Calculated properties

SrAg₂S₂ (P-3m1, No. 164)
functional: DFT (LDA)
atomic volume: 21 Å^3/atom

Ca₂PdH₄ (I4/mmm, No. 139)
functional: DFT (r2SCAN)
E_form: -0.6 eV atom⁻¹

Sr₂BiO₂ (I4/mmm, No. 139)
functional: hybrid DFT (HSE06)
calculated band gap: 0.0 eV

ordered CuZn₀.₅Cd₀.₅VO₄ (C2/m, No. 12), +4.5% isotropic strain within the (001) plane
functional: DFT (r2SCAN)
remark: without LO-TO splitting
highest phonon wavenumber at q = 0 (without LO–TO splitting): 818 1/cm